DFT results

Formula  System  Method  Remark  Distance from Ru to its nearest bonded Al neighbour [Å]  max. Ru-Al bond distance [Å]  Length of the shortest ruthenium–ruthenium bond [Å]  Longest Ru–Ru bond length [Å]  Ru–Cl(ads) bond length [Å]
clean RuAl(110) surface  surface Ru atom (bonded to 6 Al and 4 Ru, and to Cl of the adsorbate; level with the adsorbate-free surface's top heavy atom; one of 4 alike) beside reacted SiMeCl3 (split into CH3Si (on Al and Ru) and 3 × Cl (on Al and Ru)), coverage 1.00 per nm²  r2SCAN+rVV10  other products may be lower  2.51  2.66  2.82  3.14  2.49